4H-silicon carbide, S(C) defect, most stable geometry for each charge state; DFT-HSE06 (remark: not checked against measurements); Fermi level above E_V at which the stable charge state changes between +1 and 0, for a hydrostatic volume change of -1.5% 2.755 eV; Fermi level above E_V at which the stable charge state changes between +1 and 0, for a hydrostatic volume change of +1.5% 2.712 eV; defect level E(+1/0) − E_v, (001) biaxial strain of -2% 2.711 eV; defect level E(+1/0) − E_v, (001) biaxial strain of +2% 2.552 eV; (+1/0) charge transition level above the VBM at -1% strain under uniaxial stress along [100], most favorable defect orientation 2.661 eV; (+1/0) charge transition level above the VBM at +1% strain under uniaxial stress along [100], most favorable defect orientation 2.672 eV
w-aluminum nitride, nearest-neighbor O(N)–v(Al) pair, most stable geometry for each charge state; DFT-HSE06 (remark: not checked against measurements); Fermi level above E_V at which the stable charge state changes between -1 and -2, for a hydrostatic volume change of -1.5% 2.421 eV; Fermi level above E_V at which the stable charge state changes between -1 and -2, for a hydrostatic volume change of +1.5% 2.391 eV; defect level E(-1/-2) − E_v, (001) biaxial strain of -2% 2.697 eV; defect level E(-1/-2) − E_v, (001) biaxial strain of +2% 2.099 eV; (-1/-2) charge transition level above the VBM at -1% strain under uniaxial stress along [100], most favorable defect orientation 2.482 eV; (-1/-2) charge transition level above the VBM at +1% strain under uniaxial stress along [100], most favorable defect orientation 2.361 eV
monoclinic hafnium oxide, C(i) defect, most stable geometry for each charge state; DFT-HSE06 (remark: not checked against measurements); Fermi level above E_V at which the stable charge state changes between +4 and +2, for a hydrostatic volume change of -1.5% 2.332 eV; Fermi level above E_V at which the stable charge state changes between +4 and +2, for a hydrostatic volume change of +1.5% 2.292 eV; defect level E(+4/+2) − E_v, (001) biaxial strain of -2% 2.387 eV; defect level E(+4/+2) − E_v, (001) biaxial strain of +2% 2.313 eV; (+4/+2) charge transition level above the VBM at -1% strain under uniaxial stress along [100] 2.373 eV; (+4/+2) charge transition level above the VBM at +1% strain under uniaxial stress along [100] 2.231 eV